We ran HSE06 hybrid DFT on a F interstitial defect next to a missing Si atom in 4H-silicon carbide (minimum-energy configuration at every charge state) (remark: not checked against measurements) and found that its change in formation energy at a hydrostatic volume change of -1.5% (charge -2, Fermi level at the valence band top) is 191 meV, its change in formation energy at a hydrostatic volume change of +1.5% (charge -2, Fermi level at the valence band top) is -197 meV, its change in formation energy at -2% biaxial strain in the (001) plane (charge -2, Fermi level at the valence band top) is 185 meV, its change in formation energy at +2% biaxial strain in the (001) plane (charge -2, Fermi level at the valence band top) is -682 meV, its change in formation energy at -1% strain under uniaxial stress along [100] in the most favourable orientation (charge -2, Fermi level at the valence band top) is -70 meV and its change in formation energy at +1% strain under uniaxial stress along [100] in the most favourable orientation (charge -2, Fermi level at the valence band top) is -181 meV.
We ran DFT (PBEsol) on C transport along the (11$\bar{2}$2)/[1$\bar{1}$00] symmetric tilt grain boundary in hexagonal close-packed Ru (remark: the same calculation in r2SCAN missed its lab check) and found that its energy of the substitutional C above the most stable state of C there is 2.35 eV and its energy of the interstitial C above the most stable state of C there is 0.00 eV.
When F on O's site next to Hf on Si's site in α-quartz SiO2 (P3221) (net spin 0 μB at charge +1 and 1 μB at charge 0, in a metastable form at charge 0) is calculated with HSE06 hybrid DFT (remark: it has rearranged away from the named sites; one charge is never the lowest (negative U); the carrier changes its orbital on the way; one vibration describes it poorly; from an extrapolated curve; such barriers missed their lab check, and real ones can be far lower), the classical capture barrier from the configuration-coordinate curves (electron capture at charge +1) is 0.02 eV and the Marcus capture barrier (electron capture at charge +1) is 0.01 eV.
When wurtzite-structure CdS (P6₃mc) with an I concentration of 1.2×10²¹ cm⁻³, i.e. 6.25% of the S replaced (neutral dopants in a periodic supercell, undoped r2SCAN+rVV10 lattice parameters) is calculated with r2SCAN meta-GGA (remark: not checked against measurements), the mean linear lattice strain if the cell were freed is 1.138 %, the lattice strain along c if the cell were freed is 1.518 %, the lattice strain perpendicular to c if the cell were freed is 0.948 %, the linear lattice strain per dopant density is 9.12 Å³ and the computed change in the band gap from the dopants' lattice strain alone is -0.095 eV.